Crystal; Symmetry; Functional; Energy of formation [eV per atom]
LiNiBeSi; F-43m, no. 216; r²SCAN; -0.34